First-principles data

| compound | space group | theory | magnetic moment [μ_B/atom] |
|---|---|---|---|
| RhTeBr | Pnma | r2SCAN | 0.0 |